{"compound": "cyclo[C(C(C)(CH3))CHCHC(CH2)CHCH]* + O* → cyclo[C(C(C)(CH3))CHCHC(CH)CHCH]* + OH* on Ru(10-11)", "method": "rev-vdW-DF2", "breaking C-H bond distance at the TS [Å]": 1.46, "H-O separation at the saddle point for the nascent bond [Å]": 1.28, "imaginary frequency of the transition state (magnitude, rigid slab) [cm⁻¹]": 1674, "net Bader charge of the adsorbate at the transition state [e]": -1.79, "ZPE correction to the forward barrier [eV]": -0.14}